Formula; Method; Activation barrier from the adsorbed reactant [eV]; Energy of the transition state relative to the gas-phase reactant [eV]
the reaction Al(C2H5)2(Cp)* → Al(C2H5)(Cp)* + C2H5* on Al-terminated RuAl(100); RPBE//rev-vdW-DF2; 0.87; 0.67